Calculated properties

La2NiTiO6 (R-3) | r²SCAN (remark: not the ground state; doubtful) | hole eff. mass (directional harmonic avg.) 0.895 m0
ordered Cd0.25Hg0.25Zn0.5Te (#6) | GGA-PBEsol | hole eff. mass (directional harmonic avg.) 0.106 m0
ordered Mg0.25Zn0.75Se0.125S0.125Te0.75 (#8), lattice fixed to that of Cd2Zn6SeSTe6 | r²SCAN | hole eff. mass (directional harmonic avg.) 0.284 m0
ordered Cs0.5Rb0.5H (#123) | r²SCAN | hole eff. mass (directional harmonic avg.) 0.487 m0
α-magnesium sesquicarbide, under biaxial strain of +1% in the (001) plane | GGA-PBEsol (remark: doubtful) | hole eff. mass (directional harmonic avg.) 1.244 m0
PbMgSe2 (Pmc21), on the lattice of PbCdSe2 | r²SCAN | hole eff. mass (directional harmonic avg.) 0.814 m0 | optical transition energy (median) 4.808 eV
CsSrCO3F (#187) | TASK (remark: doubtful) | hole eff. mass (directional harmonic avg.) 2.479 m0
Pb2Ta2O7 (C2/m) | r²SCAN | hole eff. mass (directional harmonic avg.) 0.749 m0
Cs4HClBr2 (#10) | r²SCAN (remark: doubtful) | hole eff. mass (directional harmonic avg.) 3.984 m0
Bi2Si3O9 (P63/m), +2.4% uniaxial strain along [1-100], other dimensions held | r²SCAN | hole eff. mass (directional harmonic avg.) 2.232 m0 | energy relative to the unstrained structure 2.808 meV per atom | tension-positive uniaxial stress 3.120 GPa
AgGaP2Se6 (#163) | rev-vdW-DF2 (remark: doubtful) | hole eff. mass (directional harmonic avg.) 0.992 m0
beta-beryllium oxide, under biaxial strain of +1% in the (100) plane | r²SCAN | hole eff. mass (directional harmonic avg.) 1.225 m0 | optical transition energy (median) 15.03 eV | energy relative to the unstrained structure 1.742 meV per atom | average in-plane stress (tensile positive) 4.282 GPa
C16H12N8Se2 (#2), external pressure of 4.5 GPa | r2SCAN+D3(BJ) (remark: doubtful) | hole eff. mass (directional harmonic avg.) 2.679 m0
WAlO4 (#12), under biaxial strain of +1% in the (100) plane | GGA-PBEsol (remark: doubtful) | hole eff. mass (directional harmonic avg.) 5.606 m0
KYHfTiO6 (#216), external pressure of 8 GPa | MS1 | hole eff. mass (directional harmonic avg.) 1.180 m0
MgCd2Cl6 (C2/m) | rVV10 | hole eff. mass (directional harmonic avg.) 1.700 m0 | G_VRH 11.29 GPa | Young's modulus (Voigt–Reuss–Hill average) 29.38 GPa | Poisson's ratio νH in the Hill approximation 0.301
Pb3Hg2Zn3S8 (#156) | GGA-PBEsol | hole eff. mass (directional harmonic avg.) 0.384 m0
Rb4BeAsP (R3m) | r²SCAN | hole eff. mass (directional harmonic avg.) 1.941 m0
Sr4PbS5 (#139) | GGA-PBEsol | hole eff. mass (directional harmonic avg.) 0.226 m0
silica (SiO2) (#180), [0001] axis strained by +1.6%, remaining dimensions unchanged | GLLB-SC (remark: doubtful) | hole eff. mass (directional harmonic avg.) 3.941 m0
Ca4ZnO5 (I4) | LDA (remark: doubtful) | hole eff. mass (directional harmonic avg.) 1.950 m0
Ag2Mo2O7 (P-1), +2% biaxial strain in the (100) plane, other dimensions held | GGA-PBEsol (remark: doubtful) | hole eff. mass (directional harmonic avg.) 2.045 m0
SrTl2Se2O8 (R-3m) | r²SCAN (remark: doubtful) | hole eff. mass (directional harmonic avg.) 2.386 m0
RbTaF6 (R-3m) | OFR2 (remark: doubtful) | hole eff. mass (directional harmonic avg.) 5.663 m0
C5H5N3Te (#2) | rVV10 | hole eff. mass (directional harmonic avg.) 2.127 m0
NaLiRaSnTe4 (#82) | TASK | hole eff. mass (directional harmonic avg.) 1.026 m0
C9H10As2 (P21) | SCAN+rVV10 | hole eff. mass (directional harmonic avg.) 4.491 m0
nitrogen (N) (#71) | HSE06+D3 (remark: doubtful) | hole eff. mass (directional harmonic avg.) 5.923 m0
Sr3NiN2O (#123) | GGA-PBEsol (remark: doubtful: the gap is so narrow that the bands may be inverted) | hole eff. mass (directional harmonic avg.) 0.820 m0
tribromofluoromethane (CBr3F) (#62) | rVV10 (remark: doubtful) | hole eff. mass (directional harmonic avg.) 2.864 m0
PbC2O4 (C2/c), -0.8% biaxial strain in the (010) plane | vdW-DF2 (remark: doubtful) | hole eff. mass (directional harmonic avg.) 1.660 m0
Cs2CdS2 (Ibam) | r²SCAN (remark: doubtful) | hole eff. mass (directional harmonic avg.) 2.001 m0